Crystal  Space group  Functional  Result
tetragonal In2Hg5Se8  I-4m2  r²SCAN+rVV10  volume 28.5 Å³ per atom
rhombohedral Ce3Tl3GeSe8  R-3m  r²SCAN+rVV10  nearest neighbours (Ge–Se) 2.84 Å; nearest neighbours (Ce–Se) 2.87 Å; nearest neighbours (Tl–Se) 3.25 Å
orthorhombic CoMnB  Fmmm  DFT (r2SCAN)  mean Bader basin volume (Mn) 9.4 Å³; mean Bader basin volume (Co) 10.0 Å³; mean Bader basin volume (B) 7.9 Å³
cubic AlGaRuCo  F-43m  DFT (r2SCAN)  absorption of a small sphere in water (400 to 700 nm) 18 μm²/μm³; absorption of a small sphere in water (700 to 1350 nm) 7.1 μm²/μm³